First-principles data

Formula, Space group, Method, Remark, Maximum local moment m_max [μ_B], Magnetisation μ_0M [T], Energy gain of the FM state over the most stable alternative spin configuration [meV per magnetic atom]
Cs₃NiO₂(O₂)₂, No. 2, r2SCAN+U, the magnetic order is undecided, 0.78, 0.10, -3